Calculated properties

Compound; Symmetry; System; Theory; Remark; ⁴⁷Ti isotropic hyperfine coupling constant [MHz]; ⁴⁷Ti anisotropic hyperfine coupling b (A∥ = a + 2b) [MHz]
rutile titanium(IV) oxide; P4_2/mnm; Ti-site vanadium, charge -1, spin 1, about D2h symmetry, nucleus: Ti with 6 O at 1.89 to 2.00 Å, 2.92 Å from the atom with the most spin, mean of 2 alike; PBEsol on HSE06 geometries; hardly checked against measurements for such a metal; -0.76; 0.00